Simulation summary

We ran r2SCAN+rVV10 on a Rh-for-Ge substitution in Ge$_4$Se$_3$S (P$\bar{1}$) (at the 2i position of the ordered alloy, a site surrounded by 1 S and 2 Se atoms at 2.53 Å on average) (remark: the spin is unsure) and found that its no. of unpaired electrons for defect charge +1 is 0.0, its no. of unpaired electrons for defect charge -2 is 1, its no. of unpaired electrons for defect charge -3 is 0.0 and its m$_{loc}$(Rh), q = -2, PAW-sphere projection is 0.33 μ_B. When a C atom (bonded to H, O and 2 C) of intact adsorbed iPrOH on bare (010) β-Ga$_2$O$_3$ (θ = 0.73 nm⁻²) is calculated with r2SCAN+rVV10 (remark: the surface is metastable, as it has a lower form), the d_C-H is 1.09 angstrom, the d_C-O is 1.47 angstrom, the shortest C–C bond length is 1.51 angstrom, the longest C-C bond distance is 1.52 angstrom and the vertical distance above the highest heavy atom of the adsorbate-free surface is 2.6 angstrom. When an O atom (bonded to 3 In and 1 Ga; 3.28 Å from the defect) at an O vacancy (charge 0; the missing O was bonded to 2 In and 1 Ga; nearest metals In at 1.7 Å, In at 1.9 Å, Ga at 2.0 Å, In at 3.6 Å and In at 3.8 Å) in amorphous ternary oxide containing indium and gallium in a mole ratio of 2 to 1 is calculated with LAK on r2SCAN geometries (remark: such values missed their lab check; a learned potential made the glass), the C_Q(¹⁷O) is -4.40 MHz. When the band of the scissor of NH2 bonded to Hf and Si (mixed with the scissor of NH2 bonded to Hf; 3 modes per cell) at the reacting site before the step N-HfCl(NH2)2* + NH3 → N-Hf(NH2)3* + HCl (earlier: HfCl4 binds at N-H and loses Cl as HCl, then NH3 replaces the grafted group's Cl with NH2, releasing HCl (twice)) on β-phase Si$_3$N$_4$ (0001) surface with areal densities of 6.0 NH$_2$/nm² and 6.0 NH/nm² (1.5 nm² supercell) is calculated with DFT (PBEsol) (remark: not checked against measurements; rough, from few k-points), the I$_{IR}$ per cell (in-plane, x + y) is 20 km/mol.